{"formula": "alpha-PbO₂-type polymorph of TiO₂ with 2 scandium and 1 tungsten co-substituted for titanium in every 16 formula units", "case": "most stable arrangement identified, cell fully relaxed at 0 GPa", "xc": "DFT (PBEsol)", "remark": "the same calculation in r2SCAN+rVV10 missed its lab check; the rutile cell can't hold a distortion that may lower it; these methods wrongly put other TiO2 phases below rutile; the α-PbO2-type cell's phonons weren't tested", "relative energy (rutile = 0) [meV per formula unit]": -27.5}
{"formula": "anatase TiO2 with 2 Y for Ti and 1 W for Ti in 16 formula units", "case": "lowest arrangement found, stress-free", "xc": "HSE06 on r²SCAN+rVV10 geometries", "remark": "the same calculation in r2SCAN+rVV10 missed its lab check; the rutile cell can't hold a distortion that may lower it; these methods wrongly put other TiO2 phases below rutile", "relative energy (rutile = 0) [meV per formula unit]": -86.8}